ZrHf3S5Se3 (Pm, monoclinic), I atom occupying a S lattice site (I_S) (site 3 of 5), 1 in 10
functional: rVV10
remark: doubtful: it includes the strain energy of another functional's geometry
substitution energy: 0.88 eV

In3AgNi(11-20) (P3m1, trigonal), 9.3 Å film
functional: PBE
remark: doubtful
density of states within about 0.2 eV of the Fermi level: 0.476 states/eV per atom

Na3CaYSe4 (P-43m), Lu substituting for Y, 1 in 4
functional: r2SCAN
lattice constant a: 6.505 Å
mean distance from the doped site to its 4 nearest neighbours: 2.724 Å
change in volume per atom: -0.544 %

AlIn3Sb2P2 (Pmm2, orthorhombic)
functional: MACE-MPA-0 (machine-learned potential)
bulk modulus: 53 GPa

hafnium oxide, slab model of the (100) surface, about 10 Å thick, with S for the outermost O
functional: HSE06@PBE
calculated band gap: 2.64 eV

WMoSTe3 (P3m1), neutral Mo vacancy, 24-atom cell
functional: HSE06
remark: doubtful: the moment doesn't fit the electron count, so bands are partly filled on this k-mesh
calculated gap between filled and empty levels: 0.000 eV
net spin moment of the cell: 1.5 μB
largest spin moment on one atom: 0.465 μB

rubidium aluminate (Pna2_1, orthorhombic)
functional: SevenNet-0 (machine-learned potential)
remark: without LO-TO splitting
top optical phonon: 889 cm-1

TiSiC2 (P3m1), As substituting for C (site 6 of 6), 1 in 18
functional: PBE
remark: doubtful: it includes the strain energy of another functional's geometry
substitution energy: 1.28 eV

NbSe2, sheet
functional: PBE
density of states within about 0.4 eV of the Fermi level: 0.557 states/eV per atom

Ir3Ni (Pm-3m, cubic)
functional: WC
density of states within about 0.4 eV of the Fermi level: 1.420 states/eV per atom
spin polarisation near the Fermi level: -2.41 %
largest spin moment on one atom: 0.591 μB

silver indium telluride(110) (I-42d, tetragonal), 9.3 Å film
functional: r2SCAN
electron affinity: 4.12 eV

Au3AgCs4O4 (Fmm2, orthorhombic), Pb atom occupying an Au lattice site (Pb_Au) (site 1 of 2), 1 in 9
functional: PBE
remark: doubtful: it includes the strain energy of another functional's geometry
substitution energy: 0.82 eV